Simulation summary

hexagonal VZr5C2N4 [P-6m2] / PET-OMAD-S (machine-learned potential) (remark: without LO-TO splitting) / maximum zone-center phonon frequency (no LO-TO splitting) 685 1/cm